1. wurtzite SiC: r2SCAN+rVV10 with the gap of HSE06, with independent particles highest principal refractive index n_max (λ → ∞) 2.53, E0 (Wemple-DiDomenico model) 8.4 eV